Calculated properties

Formula & Space group & Method & Result \\
\hline
Y2Ge2O7 & P2_1/m & DFT (r2SCAN) & ρ_calc 4.79 g cm⁻³; decomposition energy ΔE_d (compound minus competing phases) 43 meV/atom; cohesive energy per atom 6.07 eV/atom \\
SrZrGeO5 & C2/c & r²SCAN+rVV10 & ρ_calc 4.93 g cm⁻³; decomposition energy ΔE_d (compound minus competing phases) -2 meV/atom; cohesive energy per atom 6.31 eV/atom \\
barium gadolinium tantalum oxide (Ba2GdTaO6) & I4/m & DFT (r2SCAN) & ρ_calc 7.66 g cm⁻³; decomposition energy ΔE_d (compound minus competing phases) -71 meV/atom; cohesive energy per atom 6.74 eV/atom \\
In3SbS2 & Immm & DFT (r2SCAN) & ρ_calc 5.99 g cm⁻³; decomposition energy ΔE_d (compound minus competing phases) 127 meV/atom; cohesive energy per atom 3.03 eV/atom; DOS at the Fermi level 0.24 per eV per atom \\
Pd48BP15 & Cm & DFT (r2SCAN) & ρ_calc 9.97 g cm⁻³; decomposition energy ΔE_d (compound minus competing phases) -2 meV/atom; cohesive energy per atom 4.46 eV/atom; DOS at the Fermi level 0.32 per eV per atom \\
SrSCl & Immm & DFT (r2SCAN) & ρ_calc 3.10 g cm⁻³; decomposition energy ΔE_d (compound minus competing phases) 16 meV/atom; cohesive energy per atom 4.25 eV/atom \\
Cs12Pb11HgBr24Cl12 & C2/m & HSEsol & ρ_calc 4.95 g cm⁻³; decomposition energy ΔE_d (compound minus competing phases) 12 meV/atom \\
Pd5Se4 & I4/m & DFT (r2SCAN) & ρ_calc 8.39 g cm⁻³; decomposition energy ΔE_d (compound minus competing phases) 100 meV/atom; cohesive energy per atom 3.66 eV/atom; DOS at the Fermi level 0.54 per eV per atom \\